Compound, Symmetry, Functional, Result
Ba3Sr5Mo8O24, P222, r²SCAN+U, effective electron mass in the a direction 0.48 mₑ; electron effective mass along c 9.7 mₑ; electron effective mass along [010] 13 mₑ
C₆H₁₈SSi₂, C2/c, r²SCAN+rVV10, electron mass 9° off the c-axis 0.55 mₑ; conduction-band effective mass normal to that direction 0.59 mₑ
Ba₃GeO, Imma, r²SCAN+rVV10, electron effective mass along [010] 0.23 mₑ; effective electron mass in the a direction 0.44 mₑ; electron effective mass along c 0.55 mₑ
ordered Rb₁.₅Li₀.₅Se, Ibam, r²SCAN+rVV10, effective electron mass in the a direction 0.28 mₑ; electron effective mass along [010] 0.34 mₑ; electron effective mass along c 0.38 mₑ
Y2AlCrO6, P21/c, r²SCAN+U, electron effective mass along [010] 4.6 mₑ; effective electron mass at 13° to the a* axis 6.0 mₑ; electron mass 13° off the c-axis 7.9 mₑ
KNOF2, Pnma, r2SCAN, electron effective mass along c 5.5 mₑ; electron effective mass along [010] 7.1 mₑ; effective electron mass in the a direction 14 mₑ
TeSeO₄, Cc, r2SCAN, conduction-band effective mass along the bc-plane normal 0.23 mₑ; electron effective mass along c 1.3 mₑ; electron effective mass along [010] 5.0 mₑ
RbK₂UF₆, R3, r²SCAN+U, electron effective mass in the ab plane 0.63 mₑ; electron effective mass along c 0.59 mₑ
CuSiO3, Pmma, r²SCAN+rVV10, effective electron mass in the a direction 5.2 mₑ; electron effective mass along [010] 15 mₑ
NiNb₂O₆, P321, r²SCAN+U, electron effective mass in the ab plane 6.0 mₑ; electron effective mass along c 1.2 mₑ
Ca₂AsH, P4/nmm, r2SCAN, electron effective mass in the ab plane 0.71 mₑ; electron effective mass along c 0.47 mₑ
RbTl2CrBr6, R-3, r²SCAN+U+rVV10, electron effective mass in the ab plane 2.6 mₑ; electron effective mass along c 2.5 mₑ
Ba₃BiRuIrO₉, Cc, r2SCAN, electron effective mass along [010] 13 mₑ; effective electron mass in the a direction 17 mₑ
Mg₂ZnF₆, Pnnm, r2SCAN, electron effective mass along [010] 0.54 mₑ; electron effective mass along c 0.55 mₑ; effective electron mass in the a direction 0.60 mₑ
FrPb(CO₃)F, P6̄m2, r2SCAN, electron effective mass in the ab plane 1.1 mₑ; electron effective mass along c 0.30 mₑ
C13H12O5, P21, r²SCAN+rVV10, electron effective mass m_e* at 14° from the (001) normal 12 mₑ; electron effective mass along a direction 14° from [100] 15 mₑ; electron effective mass along [010] 23 mₑ